DFT-PBEsol run on AlIn3SbAs3 (R3m, no. 160) finished: formation enthalpy = -0.18 eV/atom